Simulation summary

Compound	Symmetry	experimental value	Theory	Result
monoclinic Mo$_{2}$ZrN$_{4}$	Cc	-	r²SCAN, quasi-harmonic to first order	mean linear thermal expansion at 300 K by r2SCAN 3.8 10⁻⁶/K; mean linear thermal expansion from 300 to 1000 K by r2SCAN 4.9 10⁻⁶/K; mean Grüneisen parameter at 300 K by r2SCAN 1.16; thermal pressure coefficient at 300 K by r2SCAN 2.87 MPa/K
trigonal Ta$_{6}$Mg$_{3}$O$_{11}$	P$\bar{3}$m1	-	r²SCAN, quasi-harmonic to first order	mean linear thermal expansion at 300 K by r2SCAN 5.3 10⁻⁶/K; mean linear thermal expansion from 300 to 1000 K by r2SCAN 6.6 10⁻⁶/K; mean Grüneisen parameter at 300 K by r2SCAN 1.17; thermal pressure coefficient at 300 K by r2SCAN 3.15 MPa/K
Ni3Zn	Pm-3m	-	r²SCAN, quasi-harmonic to first order	mean linear thermal expansion at 300 K by r2SCAN 12.4 10⁻⁶/K; mean linear thermal expansion from 300 to 1000 K by r2SCAN 13.2 10⁻⁶/K; mean Grüneisen parameter at 300 K by r2SCAN 1.96; thermal pressure coefficient at 300 K by r2SCAN 6.96 MPa/K
orthorhombic NdBO$_{3}$	-	-	r²SCAN, quasi-harmonic to first order	mean linear thermal expansion at 300 K by r2SCAN 11.7 10⁻⁶/K; mean Grüneisen parameter at 300 K by r2SCAN 1.76; thermal pressure coefficient at 300 K by r2SCAN 4.09 MPa/K; thermal expansion along a at 300 K by r2SCAN 18.4 10⁻⁶/K; thermal expansion along b at 300 K by r2SCAN 9.4 10⁻⁶/K; thermal expansion along c at 300 K by r2SCAN 7.4 10⁻⁶/K
ZnO	F-43m	ZnO (P63mc): linear thermal expansion coefficient 4 10⁻⁶/K (average coefficient), Grüneisen parameter 0.81	r²SCAN, quasi-harmonic to first order	mean linear thermal expansion at 300 K by r2SCAN 3.7 10⁻⁶/K; mean linear thermal expansion from 300 to 1000 K by r2SCAN 5.2 10⁻⁶/K; mean Grüneisen parameter at 300 K by r2SCAN 0.58; thermal pressure coefficient at 300 K by r2SCAN 1.63 MPa/K
rhombohedral VTiO$_{3}$	R$\bar{3}$	-	r²SCAN, quasi-harmonic to first order	mean linear thermal expansion at 300 K by r2SCAN 6.1 10⁻⁶/K; mean linear thermal expansion from 300 to 1000 K by r2SCAN 7.5 10⁻⁶/K; mean Grüneisen parameter at 300 K by r2SCAN 1.18; thermal pressure coefficient at 300 K by r2SCAN 3.60 MPa/K
beta-HfB$_{2}$O$_{5}$	-	-	r²SCAN, quasi-harmonic to first order	mean linear thermal expansion at 300 K by r2SCAN 4.4 10⁻⁶/K; mean linear thermal expansion from 300 to 1000 K by r2SCAN 6.1 10⁻⁶/K; mean Grüneisen parameter at 300 K by r2SCAN 1.13; thermal pressure coefficient at 300 K by r2SCAN 3.03 MPa/K
MgAs2O6	P-31m	-	r²SCAN, quasi-harmonic to first order	mean linear thermal expansion at 300 K by r2SCAN 8.3 10⁻⁶/K; mean linear thermal expansion from 300 to 1000 K by r2SCAN 10.2 10⁻⁶/K; mean Grüneisen parameter at 300 K by r2SCAN 1.19; thermal pressure coefficient at 300 K by r2SCAN 3.33 MPa/K
Cu3Cd2Zn	P63/mmc	-	r²SCAN, quasi-harmonic to first order	mean linear thermal expansion at 300 K by r2SCAN 18.7 10⁻⁶/K; mean Grüneisen parameter at 300 K by r2SCAN 2.21; thermal pressure coefficient at 300 K by r2SCAN 6.07 MPa/K
HfNb3O6	R-3	-	r²SCAN, quasi-harmonic to first order	mean linear thermal expansion at 300 K by r2SCAN 3.6 10⁻⁶/K; mean linear thermal expansion from 300 to 1000 K by r2SCAN 4.6 10⁻⁶/K; mean Grüneisen parameter at 300 K by r2SCAN 0.71; thermal pressure coefficient at 300 K by r2SCAN 1.61 MPa/K
defect chalcopyrite CdAl2S4	I-4	-	r²SCAN, quasi-harmonic to first order	mean linear thermal expansion at 300 K by r2SCAN 6.6 10⁻⁶/K; mean linear thermal expansion from 300 to 1000 K by r2SCAN 7.5 10⁻⁶/K; mean Grüneisen parameter at 300 K by r2SCAN 0.55; thermal pressure coefficient at 300 K by r2SCAN 0.85 MPa/K
hexagonal Ta$_{7}$GdO$_{19}$	P$\bar{6}$c2	-	r²SCAN, quasi-harmonic to first order	mean linear thermal expansion at 300 K by r2SCAN 5.7 10⁻⁶/K; mean linear thermal expansion from 300 to 1000 K by r2SCAN 6.8 10⁻⁶/K; mean Grüneisen parameter at 300 K by r2SCAN 1.37; thermal pressure coefficient at 300 K by r2SCAN 3.42 MPa/K
MnCoZn2	Immm	-	r²SCAN, quasi-harmonic to first order	mean linear thermal expansion at 300 K by r2SCAN 14.1 10⁻⁶/K; mean linear thermal expansion from 300 to 1000 K by r2SCAN 14.9 10⁻⁶/K; mean Grüneisen parameter at 300 K by r2SCAN 1.61; thermal pressure coefficient at 300 K by r2SCAN 4.89 MPa/K
rhombohedral Ca$_{3}$SiO$_{5}$	-	-	r²SCAN, quasi-harmonic to first order	mean linear thermal expansion at 300 K by r2SCAN 9.3 10⁻⁶/K; mean linear thermal expansion from 300 to 1000 K by r2SCAN 10.7 10⁻⁶/K; mean Grüneisen parameter at 300 K by r2SCAN 1.28; thermal pressure coefficient at 300 K by r2SCAN 2.91 MPa/K
cubic Au$_{3}$Ac$_{3}$Sb$_{4}$	I$\bar{4}$3d	-	r²SCAN, quasi-harmonic to first order	mean linear thermal expansion at 300 K by r2SCAN 14.1 10⁻⁶/K; mean linear thermal expansion from 300 to 1000 K by r2SCAN 14.3 10⁻⁶/K; mean Grüneisen parameter at 300 K by r2SCAN 2.12; thermal pressure coefficient at 300 K by r2SCAN 3.02 MPa/K